Simulation summary

## Hf2AlGe4 in P-4m2
DFT (r2SCAN) results
volume: 18.6 Å³ per atom

## FeHo7I12 in #148
r2SCAN+rVV10 results
effective mass of electrons: 4.30 m₀

## CaTe2 in #205
r2SCAN+rVV10 results
volume: 35.5 Å³ per atom

## Mg6Y5Ca in #71
DFT (r2SCAN) results
d ln M/d ln V: 0.36
inverse volume compressibility: 41.1 GPa